DFT results

MnGe4Se5, slab cut parallel to the (100) plane, t ≈ 9 Å, outermost Ge atoms replaced with Sn by GGA-PBEsol -> mean nearest-neighbour (NN) spacing 2.608 angstrom, thickness t measured between outermost atomic centres 8.007 angstrom, nearest-neighbour distance from a substitution site to the rest of the slab 2.745 angstrom
monoclinic ordered MoS1.5Te0.5 [#10], 2D sheet, number of layers: 1 by HSE06+D3 -> mean nearest-neighbour (NN) spacing 2.432 angstrom, thickness t measured between outermost atomic centres 3.467 angstrom, lattice constant a 3.224 angstrom, lattice parameter b 5.547 angstrom
trigonal Nb2CN(11-20) [#156], 7.7 Å thick layer by r²SCAN -> mean nearest-neighbour (NN) spacing 2.099 angstrom, z_max − z_min of the slab's atomic positions 6.407 angstrom, minimum distance between any two atoms 2.017 angstrom
YPdBC [P4/nmm], (100) surface, 9.3 Å film by r²SCAN -> mean nearest-neighbour (NN) spacing 1.886 angstrom, z_max − z_min of the slab's atomic positions 7.654 angstrom, minimum distance between any two atoms 1.427 angstrom
CoPt2Cu [I4/mmm], (100) surface, 7.6 Å film by r²SCAN -> mean nearest-neighbour (NN) spacing 2.613 angstrom, z_max − z_min of the slab's atomic positions 5.843 angstrom, minimum distance between any two atoms 2.599 angstrom
Hf3Pd2In3 [P-62m], (10-10) surface, 12.9 Å film by r²SCAN -> mean nearest-neighbour (NN) spacing 2.768 angstrom, z_max − z_min of the slab's atomic positions 11.24 angstrom, minimum distance between any two atoms 2.655 angstrom
rhombohedral CrWN2(11-20) [#160], 4.3 Å thick layer by r²SCAN (remark: not the ground state) -> mean nearest-neighbour (NN) spacing 1.974 angstrom, z_max − z_min of the slab's atomic positions 2.949 angstrom, minimum distance between any two atoms 1.903 angstrom
tetragonal TaIr2(1 0 1) [#141], 7.7 Å thick layer by r²SCAN -> mean nearest-neighbour (NN) spacing 2.613 angstrom, z_max − z_min of the slab's atomic positions 6.703 angstrom, minimum distance between any two atoms 2.527 angstrom
tetragonal Li2SrGeS4(1 0 0) [#121], 9.8 Å thick layer by GGA-PBEsol -> mean nearest-neighbour (NN) spacing 2.359 angstrom, z_max − z_min of the slab's atomic positions 9.312 angstrom, minimum distance between any two atoms 2.191 angstrom
orthorhombic Mo2C(1 1 0) [#60], 3.7 Å thick layer by r²SCAN -> mean nearest-neighbour (NN) spacing 2.076 angstrom, z_max − z_min of the slab's atomic positions 2.143 angstrom, minimum distance between any two atoms 2.070 angstrom
Cu8Si [I4/mmm], (100) surface, 7.5 Å film by r²SCAN -> mean nearest-neighbour (NN) spacing 2.434 angstrom, z_max − z_min of the slab's atomic positions 6.057 angstrom, minimum distance between any two atoms 2.416 angstrom
orthorhombic ScInS3 [#36], 2D sheet, number of layers: 1 by HSE06+D3 -> mean nearest-neighbour (NN) spacing 2.466 angstrom, thickness t measured between outermost atomic centres 7.213 angstrom, lattice constant a 3.866 angstrom, lattice parameter b 6.321 angstrom